First-principles data

Calculations on ZrTeS4 (P2/m) with MGGAC (remark: doubtful) yield a conduction-band effective mass of 0.39 mₑ. With GGA-PBEsol, we obtain for MgZrTiO5 (Cmc2_1) (remark: doubtful) a conduction-band effective mass of 2.24 mₑ.